Computed values

LiSbF4 (P213) by r²SCAN → mean Li Bader volume 2.9 Å3, mean Sb Bader volume 17.5 Å3, mean F Bader volume 14.9 Å3
CuVS2 (P63/mmc) by r²SCAN → electron DOS mass mde 0.56 m_0, effective DOS Nc (T = 300 K) 1e+19 per cm³, CB1–CB2 separation within the CBM spin channel 0.26 eV, effective mass (holes) 2.2 m_0, density-of-states mass md* for holes 5.8 m_0, effective density of states at the valence band edge at 300 K 3.5e+20 per cm³